{"formula": "NaSbTe₂", "sg": "#166", "xc": "r²SCAN", "ion-clamped dielectric constant": 14.18}
{"formula": "Li2CN2", "sg": "I4/mmm", "xc": "r²SCAN", "ion-clamped dielectric constant": 2.62, "min. optical phonon freq. (Γ point) [cm-1]": 290, "highest zone-centre phonon wavenumber with the longitudinal-optical (LO) correction [cm-1]": 2215}
{"formula": "yttrium scandate", "sg": "#161", "xc": "r²SCAN", "ion-clamped dielectric constant": 4.17, "min. optical phonon freq. (Γ point) [cm-1]": 168, "highest zone-centre phonon wavenumber with the longitudinal-optical (LO) correction [cm-1]": 683, "average frequency of the IR-active modes [cm-1]": 298}
{"formula": "antiperovskite Ca3BiN", "sg": "Pm-3m", "xc": "r²SCAN", "ion-clamped dielectric constant": 9.67, "min. optical phonon freq. (Γ point) [cm-1]": 104, "highest zone-centre phonon wavenumber with the longitudinal-optical (LO) correction [cm-1]": 409, "average frequency of the IR-active modes [cm-1]": 139}
{"formula": "MgS", "sg": "F-43m", "xc": "r²SCAN", "ion-clamped dielectric constant": 3.76, "min. optical phonon freq. (Γ point) [cm-1]": 336, "highest zone-centre phonon wavenumber with the longitudinal-optical (LO) correction [cm-1]": 433, "measured": "MgS (rock salt, Fm-3m): electronic permittivity 5.1"}
{"formula": "matlockite (lead fluorochloride)", "sg": "#129", "xc": "r²SCAN", "ion-clamped dielectric constant": 4.34}
{"formula": "Na₃TeF", "sg": "#221", "xc": "r²SCAN", "ion-clamped dielectric constant": 3.70, "lowest optical phonon frequency [cm-1]": 113, "highest zone-centre phonon wavenumber with the longitudinal-optical (LO) correction [cm-1]": 293, "vibrational frequency of sodium moving in phase with its own copies [cm-1]": 168}
{"formula": "rubidium hexafluorotitanate", "sg": "#186", "xc": "r²SCAN", "ion-clamped dielectric constant": 2.20, "min. optical phonon freq. (Γ point) [cm-1]": 49, "highest zone-centre phonon wavenumber with the longitudinal-optical (LO) correction [cm-1]": 655}
{"formula": "K₃SbTe₃", "sg": "#198", "xc": "r²SCAN", "ion-clamped dielectric constant": 4.83}
{"formula": "ScCsF₄", "sg": "#123", "xc": "r²SCAN", "ion-clamped dielectric constant": 2.23, "lowest optical phonon frequency [cm-1]": 47, "highest zone-centre phonon wavenumber with the longitudinal-optical (LO) correction [cm-1]": 617, "maximum refractive index n over all polarization directions": 1.50, "max. principal BEC of Sc [e]": 3.81}
{"formula": "potassium germanium iodide", "sg": "#9", "xc": "r²SCAN", "ion-clamped dielectric constant": 5.35}
{"formula": "lithium fluoride", "sg": "#194", "xc": "r²SCAN", "ion-clamped dielectric constant": 1.86, "lowest optical phonon frequency [cm-1]": 248, "highest zone-centre phonon wavenumber with the longitudinal-optical (LO) correction [cm-1]": 681, "polar coupling factor 1/ε(∞) − 1/ε(0)": 0.371, "measured": "LiF (rock salt, Fm-3m): electronic permittivity 1.92"}